NiAl(110) in contact with SnO2(110) / r²SCAN+rVV10 with HSE06 band edges / electron barrier -0.38 eV
1L PtSe2 in contact with NiTe2 / r²SCAN+rVV10 with HSE06 band edges (remark: this method failed a lab check: a barrier's change between two contacts, against spectra) / electron barrier 0.696 eV / hole barrier 1.045 eV
Im-3m V(110) on R-3 ZnGeO3(0001) / r²SCAN+rVV10 with HSE06 band edges (remark: this method failed a lab check: a barrier's change between two metals on one substrate) / electron barrier 0.08 eV / hole barrier 4.38 eV
Zr2Si/AlN(000-1) interface / r²SCAN with HSE06 band edges (remark: this method failed its lab check) / electron barrier 2.14 eV / hole barrier 3.47 eV
cubic Ni3Ge(111)/trigonal ZrSe2(0001) stack / r²SCAN+rVV10 with HSE06 band edges (remark: this method failed a lab check: a barrier's change between two metals on one substrate) / electron barrier 0.15 eV / hole barrier 0.69 eV
amorphous Sc0.6Si0.4O1.7 on 4H-SiC / r²SCAN with hybrid band edges (remark: a learned potential made the glass; this method failed a lab check: barrier for electrons) / electron barrier 1.408 eV
ZrGe2 on AlGaN2(000-1) / r²SCAN with HSE06 band edges (remark: this method failed its lab check) / electron barrier 2.19 eV / hole barrier 1.99 eV
monolayer MoSSe (Se side down) on Pd(111) / r²SCAN+rVV10 with HSE06 band edges (remark: this method failed a lab check: a barrier's change between two contacts, against spectra) / electron barrier 1.142 eV / hole barrier 0.806 eV
WSi2/GaSb(110) interface / r²SCAN with HSE06 band edges (remark: this method failed a lab check: a barrier's change between two contacts on one III–V crystal; this method failed a lab check: a barrier's change between two nitrides or other such compounds on Si or Ge) / electron barrier 0.26 eV / hole barrier 0.27 eV
IrSn/In2AsP(001) interface / r²SCAN with HSE06 band edges (remark: this method failed its lab check) / electron barrier -0.01 eV / hole barrier 0.76 eV
1L GaSe in contact with RuO2(110) / r²SCAN+rVV10 with HSE06 band edges (remark: this method failed a lab check: a barrier's change between two contacts, against spectra) / electron barrier 2.062 eV / hole barrier 0.926 eV
film of a-SnTiO4 on 4H-SiC / r²SCAN with hybrid band edges (remark: a learned potential made the glass; this method failed a lab check: barrier for electrons) / electron barrier -0.656 eV
rhombohedral Ti2O3(0001)/hexagonal MoSe2(0001) stack / r²SCAN+rVV10 with HSE06 band edges (remark: this method failed a lab check: a barrier's change between two metals on one substrate) / electron barrier 0.42 eV / hole barrier 0.98 eV
S in place of Si at the interface of Ti5Si3(10-11) on Si(001), 1.69×10¹⁴ per cm² / HSE06 hybrid DFT (remark: another sort of site lies lower; a lone dopant may differ; an idealized interface; the same calculation in r2SCAN failed its lab check) / electron barrier 0.22 eV / hole barrier 0.93 eV
tetragonal Co2B(101)/rhombohedral SrZrN2(10-14) stack / r²SCAN+rVV10 with HSE06 band edges (remark: this method failed a lab check: a barrier's change between two metals on one substrate) / electron barrier 0.07 eV / hole barrier 1.08 eV
body-centered cubic Ta(110)/M-fergusonite PrNbO4(010) stack / r²SCAN+rVV10 with HSE06 band edges (remark: this method failed a lab check: a barrier's change between two metals on one substrate; 4f levels left out) / electron barrier 0.48 eV / hole barrier 4.75 eV
Yb3Si5/AlAs(001) interface / r²SCAN with HSE06 band edges (remark: this method failed a lab check: a barrier's change between two contacts on one III–V crystal; this method failed a lab check: a barrier's change between two nitrides or other such compounds on Si or Ge) / electron barrier 0.24 eV / hole barrier 1.75 eV
P63/mmc Zn(0001) on R-3m SrUO4(01-12) / r²SCAN+rVV10 with HSE06 band edges (remark: this method failed a lab check: a barrier's change between two metals on one substrate) / electron barrier 0.54 eV / hole barrier 2.83 eV
monoclinic ZrTe3(001)/rhombohedral AlF3(11-20) stack / r²SCAN+rVV10 with HSE06 band edges (remark: this method failed a lab check: a barrier's change between two metals on one substrate) / electron barrier 2.09 eV / hole barrier 8.65 eV
LuSi/Si(111) interface, with segregated Ti / r²SCAN with HSE06 band edges (remark: this method failed its lab check) / electron barrier 0.42 eV / hole barrier 0.70 eV
IrTe2 on 6H-SiC(000-1) / r²SCAN with HSE06 band edges (remark: this method failed its lab check) / electron barrier 1.78 eV / hole barrier 1.13 eV
HfN on InGaAs2(110) / r²SCAN with HSE06 band edges (remark: this method failed a lab check: a barrier's change between two contacts on one III–V crystal; this method failed a lab check: a barrier's change between two nitrides or other such compounds on Si or Ge) / electron barrier -0.04 eV / hole barrier 0.56 eV
Pt(001) in contact with polar orthorhombic hafnia-structured ZrO2(110) / r²SCAN+rVV10 with HSE06 band edges / electron barrier 2.83 eV
NbPd3 on Si(110) / r²SCAN with HSE06 band edges (remark: this method failed its lab check) / electron barrier 0.55 eV / hole barrier 0.57 eV